First-principles data

When NbI3 (niobium(III) iodide) (#12) is calculated with r2SCAN+rVV10 shifted to the HSE06 gap, the refractive index at 12° from [001] at a wavelength of 589 nm is 4.04, the RI at 589 nm (vibration direction 30° from b) is 2.29 and the refractive index at 589 nm in a direction 32° from the a axis is 2.47.
When C26H20Eu2N4O18 (#2) is calculated with r2SCAN+rVV10 shifted to the HSE06 gap, the refractive index at 589 nm in a direction 54° from the a axis is 1.59, the RI at 589 nm (vibration direction 31° from b) is 1.87 and the refractive index at 589 nm in a direction 42° from the a axis is 1.93.
When CsNa2VSe4 (#121) is calculated with r2SCAN+rVV10 shifted to the HSE06 gap, the n_⊥c (λ = 589 nm) is 2.79 and the refractive index along the c axis at 589 nm is 2.87.
We ran r2SCAN+rVV10 shifted to the HSE06 gap on Mg2HgZnSe4 (#121) and found that its n_⊥c (λ = 589 nm) is 2.73 and its refractive index along the c axis at 589 nm is 2.62.
When Cs3Pr2YSe6 (#12) is calculated with r2SCAN+rVV10 shifted to the HSE06 gap, the index of refraction at 589 nm for light polarized perpendicular to the ab-plane is 2.35, the index of refraction along b at a wavelength of 589 nm is 2.47 and the index of refraction for a-polarized light (589 nm) is 2.47.
When NaBa3TaO6 (R-3c) is calculated with r2SCAN shifted to the HSE06 gap, the n_⊥c (λ = 589 nm) is 1.98 and the refractive index along the c axis at 589 nm is 1.97.
When MnTc2O8 (#12) is calculated with r2SCAN+rVV10 shifted to the HSE06 gap, the refractive index at 17° from [001] at a wavelength of 589 nm is 2.30, the index of refraction along b at a wavelength of 589 nm is 2.42 and the refractive index at 589 nm in a direction 19° from the a axis is 2.70.
We ran r2SCAN shifted to the HSE06 gap on NaLiGeF6 (#149) and found that its n_⊥c (λ = 589 nm) is 1.39 and its refractive index along the c axis at 589 nm is 1.38.
We ran r2SCAN+rVV10 shifted to the HSE06 gap on cotunnite (PbCl2) (Pnma) and found that its index of refraction for a-polarized light (589 nm) is 2.24, its index of refraction along b at a wavelength of 589 nm is 2.27 and its refractive index along the c axis at 589 nm is 2.25. In the lab, it shows a refractive index of 2.199 (298 K).
When C22H18CuEr2N2O18 (#2) is calculated with r2SCAN+rVV10 shifted to the HSE06 gap, the refractive index at 39° from [001] at a wavelength of 589 nm is 1.56, the RI at 589 nm (vibration direction 14° from b) is 1.73 and the refractive index at 589 nm in a direction 47° from the a axis is 1.80.
We ran r2SCAN+rVV10 shifted to the HSE06 gap on C14H32I4P2Se2 (#2) and found that its RI (λ = 589 nm, close to the ac-plane normal) is 1.75, its refractive index at 589 nm in a direction 33° from the a axis is 1.81 and its refractive index at 43° from [001] at a wavelength of 589 nm is 2.71.
We ran r2SCAN+rVV10 shifted to the HSE06 gap on CsYSnTe3 (#11) and found that its index of refraction along b at a wavelength of 589 nm is 3.39, its refractive index at 21° from [001] at a wavelength of 589 nm is 2.88 and its refractive index at 589 nm in a direction 43° from the a axis is 3.11.
We ran r2SCAN+rVV10 shifted to the HSE06 gap on Ba2MgS3 (#62) and found that its index of refraction for a-polarized light (589 nm) is 2.21, its index of refraction along b at a wavelength of 589 nm is 2.22 and its refractive index along the c axis at 589 nm is 2.21.
We ran r2SCAN+rVV10 shifted to the HSE06 gap on KVOCl4 (#5) and found that its index of refraction along b at a wavelength of 589 nm is 1.96, its index of refraction at 589 nm for light polarized perpendicular to the ab-plane is 2.24 and its index of refraction for a-polarized light (589 nm) is 2.37.
When C17H8F3N5 (#2) is calculated with r2SCAN+rVV10 shifted to the HSE06 gap, the refractive index at 33° from [001] at a wavelength of 589 nm is 0.35, the refractive index at 589 nm in a direction 19° from the a axis is 1.35 and the RI at 589 nm (vibration direction 41° from b) is 2.08.
We ran r2SCAN+rVV10 shifted to the HSE06 gap on HNO3 (#14) and found that its index of refraction for 589 nm light polarized perpendicular to the bc-plane is 1.55, its refractive index along the c axis at 589 nm is 1.63 and its index of refraction along b at a wavelength of 589 nm is 1.72.
When RbCaIBr2 (P4mm) is calculated with r2SCAN+rVV10 shifted to the HSE06 gap, the n_⊥c (λ = 589 nm) is 1.77 and the refractive index along the c axis at 589 nm is 1.79.
We ran r2SCAN+U shifted to the HSE06 gap on Mg2MnMoO6 (#1) and found that its refractive index at 6° from [001] at a wavelength of 589 nm is 2.08, its refractive index nearly perpendicular to (100) at a wavelength of 589 nm is 2.53 and its RI at 589 nm (vibration direction 31° from b) is 2.86.
When MgGa2Br4 (#12) is calculated with r2SCAN+rVV10 shifted to the HSE06 gap, the index of refraction along b at a wavelength of 589 nm is 2.22, the refractive index at 589 nm in a direction 7° from the a axis is 2.23 and the refractive index at 589 nm nearly normal to the ab plane is 2.59.
When Rb2K3IO6 (#12) is calculated with r2SCAN shifted to the HSE06 gap, the refractive index at 589 nm in a direction 8° from the a axis is 1.70, the index of refraction along b at a wavelength of 589 nm is 1.71 and the refractive index at 589 nm nearly normal to the ab plane is 1.72.
We ran r2SCAN+U shifted to the HSE06 gap on CsVHP3O10 (#15) and found that its refractive index at 589 nm in a direction 10° from the a axis is 1.59, its refractive index at 10° from [001] at a wavelength of 589 nm is 1.63 and its index of refraction along b at a wavelength of 589 nm is 1.63.
When Bi2Te7Cl8 (#2) is calculated with r2SCAN shifted to the HSE06 gap with spin–orbit coupling, the refractive index at 13° from [001] at a wavelength of 589 nm is 2.77, the refractive index at 589 nm in a direction 23° from the a axis is 3.53 and the RI at 589 nm (vibration direction 21° from b) is 3.81.
We ran r2SCAN+rVV10 shifted to the HSE06 gap on CPONCl2 (#14) and found that its refractive index at 20° from [001] at a wavelength of 589 nm is 1.68, its index of refraction along b at a wavelength of 589 nm is 1.85 and its refractive index at 589 nm in a direction 34° from the a axis is 1.98.
We ran r2SCAN+rVV10 shifted to the HSE06 gap on Pb3O2(SO3) (Cmc21) and found that its index of refraction for a-polarized light (589 nm) is 2.32, its index of refraction along b at a wavelength of 589 nm is 2.30 and its refractive index along the c axis at 589 nm is 2.29.